| crystal | symmetry | case | theory | remark | result |
|---|---|---|---|---|---|
| R-stacked bilayer WS2 sliding from the AbA BcB to the AbA CaC configuration | - | at -4% biaxial strain, sites lettered from the bottom, anions in capitals | rev-vdW-DF2 | not checked against measurements; sensitive to the choice of valence shells | interlayer BE 23.08 meV/Å²; barrier to relative in-plane translation of the layers 12.92 meV per unit cell; energy barrier per unit area for interlayer sliding 1.611 meV/Å²; interlayer shear strength 464 MPa |
| Sn_Nb in NbSi2(10-12) (Si-terminated, site depth 3.3 Å) | - | - | rev-vdW-DF2 | metastable, as a structure with a displaced host atom lies lower | vertical position of Sn above the clean surface's outermost atoms -2.86 angstrom; Sn displacement from the ideal lattice site 0.44 angstrom; nearest Sn–Si separation 2.76 angstrom; nearest Sn–Nb separation 3.07 angstrom; q_Bader(Sn) 0.29 e; largest atomic displacement in the host lattice 0.95 angstrom |
| Si-O bond breaking by acid hydrolysis (H3O⁺, aqueous) in the Si(OH)3-OSi(OH)3 cluster model of SiO2 | - | no further explicit waters, etchant at 1 mol/L, associative path | ωB97M-V/SMD//B3LYP-D4 | this method missed its lab check; with so few waters the separated reactants lie too high, so the etchant seems too reactive | free energy of activation ΔG_act (25 °C, max. rise from reactants or any prior minimum) 87.8 kJ/mol; lg(k/s⁻¹) per bond from Eyring theory at 25 °C and c(etchant) = 1 mol/L -2.6; log10 of the bimolecular Eyring rate constant per bond (L mol⁻¹ s⁻¹, 25 °C, dilute limit) 0.1 |
| the gas-phase dissociation Zr(NH2)3(NMe2)⁻ → Zr(NH2)2(NMe2) + NH2⁻ | - | - | ωB97M-V//ωB97X-D3(BJ) | not checked against measurements; more diffuse functions might bind the anion more; the ion is at best metastable | 0 K dissociation energy 3.00 eV |
| cubic elemental tantalum | Im-3m | one chlorine atom captured by a single vacancy, Cl next to 5 Ta, including the vacancy's formation, Cl taken from HCl with release of H2 | r²SCAN | not checked against measurements | solution energy E_sol excluding zero-point energy 2.45 eV; zero-point-corrected energy of solution ΔE_sol 2.45 eV |
| AlH2I* → AlHI* + H* on Al/Rh-terminated RhAl(110) | - | - | RPBE//rev-vdW-DF2 | this method puts whole depositions too far uphill; a bond is so stretched that an adsorbate may be little more than its pieces | energy change of the surface reaction, each species adsorbed on its own -0.16 eV |
| amorphous SiO2 film surface with an areal OH density of 4.1/nm² | - | reaction Mo(CO)6 → Mo(CO)5* + CO at a full inhibitor layer of butyltrihydroxysilane (bound by Si(nBu)(OH)3 + H* → SiC4H11O2* + H2O; 2.8 per nm²), less one molecule per cell,, 1.45 nm² cell | optB88-vdW//r²SCAN+rVV10 | not checked against measurements; one patch of a glass that a learned potential made; the separated products may be too high; the slab has a lower form | reaction energy between isolated reactants and isolated products 0.29 eV |
| Pca21-phase HfO2 doped with 12.5% Al and 6.25% Si (cation-site basis) and containing 3.12% compensating O vacancies (O-site basis) | - | stress-free, one quasi-random Hf26Al4Si2O62 cell, single domain, axis 1 the long one and 3 along the polarization as counted from fluorite | r²SCAN | not checked against measurements | effective piezoelectric coefficient d33,f of a clamped film along c -4.70 pm/V |
| non-crystalline Si3N4 with 4.3 surface NH2 and 4.3 surface NH per square nanometer | - | MoO2Cl2 adsorbed on a full inhibitor layer of benzenethiol (bound by PhSH + NH2* → C6H5S* + NH3; 3.4 per nm²), less one molecule per cell,, 1.16 nm² cell | transition-state theory on HSE06-D3(BJ)//r²SCAN+rVV10 | not checked against measurements; one patch of a glass that a learned potential made; the slab has a lower form; with estimated vibrations | Arrhenius activation energy of molecular desorption at 400 °C 1.28 eV; log10 k_des (k_des in s⁻¹) for desorption of the intact molecule at 250 °C 5.0; log10 k_des (k_des in s⁻¹) for desorption of the intact molecule at 400 °C 7.7; log10 k_des (k_des in s⁻¹) for desorption of the intact molecule at 550 °C 9.5 |
| isolated neutral Be–Pd atom pair | - | lowest electronic state found, relative to the separate atoms | scalar-relativistic Hartree-Fock | not checked against measurements | two-body interaction energy at 0.125 Å separation 8473.1 eV; two-body interaction energy at 0.15 Å separation 6140.0 eV; two-body interaction energy at 0.2 Å separation 3624.4 eV; two-body interaction energy at 0.25 Å separation 2341.5 eV; two-body interaction energy at 0.3 Å separation 1557.3 eV; two-body interaction energy at 0.35 Å separation 1060.8 eV |
| amorphous Al2O3 film surface with an areal OH density of 7.2/nm² | - | reaction [C2H5O]* + MoO2Cl2 → Cl* + [C2H5O]MoO2Cl at a full inhibitor layer of ethanol (bound by EtOH + OH* → C2H5O* + H2O; 5.4 per nm²), less one molecule per cell,, 1.11 nm² cell | r²SCAN+rVV10 | not checked against measurements; one patch of a glass that a learned potential made; the slab has a lower form | TS energy relative to separated reactants -0.53 eV; ETS − EIS, with the adsorbed state as initial state (IS) 0.42 eV; reaction energy to the adsorbed products, relative to the separated reactants -0.82 eV; reaction energy between isolated reactants and isolated products -0.34 eV |
| baddeleyite-type hafnium(IV) oxide | - | cobalt substitutional on hafnium, charge +1, spin 1, about C1 symmetry, nucleus: O with 1 Co at 1.97 Å and 2 Hf at 2.36 to 2.37 Å, 1.97 Å from the atom with the most spin | HSE06 | a lower, rearranged state exists; the ground state is unsure | a_iso(¹⁷O) -28.8 MHz; ¹⁷O anisotropic hfi parameter (A∥ − a)/2 -65.5 MHz; eQV_zz/h at the ¹⁷O nucleus -13.3 MHz; asymmetry of the EFG tensor 0.64; atomic spin population (Voronoi partitioning) 0.881 electrons; PAW-sphere s spin population of the atom 0.014 electrons |
| formation of AlH2* and N(CH3)3* from AlH2(N(CH3)3)* on the (110)-oriented Mo surface | - | - | rev-vdW-DF2 | this method puts whole depositions too far uphill | energy change of the surface reaction, each species adsorbed on its own 0.47 eV |
| a-InGaZnO4 model prepared by cooling at 270 K/ps | - | O atom (bonded to 1 In, 1 Ga and 2 Zn; 3.80 Å from the defect) at an O vacancy (charge 0; the missing O was bonded to 1 In, 1 Ga and 2 Zn; nearest metals Zn at 1.8 Å, Ga at 1.9 Å, In at 2.0 Å, Zn at 2.5 Å and Zn at 3.7 Å) | r²SCAN | not checked against measurements; a learned potential made the glass; with the core hole its sign may differ | initial-state O 1s core-level binding energy shift relative to the O average in the defect-free film 0.05 eV; initial-state O 1s core-level shift (CLS) from the same atom's binding energy in the pristine structure -0.12 eV |
| orthorhombic nickel monosilicide | Pnma | - | RPBE on rescaled r²SCAN geometries | not checked against measurements | area-normalized bulk ballistic conductance G_bal/A along [100] at 300 K 0.637 ×10¹⁵ S/m² |
| Nb/Nb(110), single adatom | - | - | RPBE | the same calculation in r2SCAN+rVV10 missed its lab check on barriers; functionals disagree on its spin | Ea for hopping along the fast-diffusion direction 0.268 eV |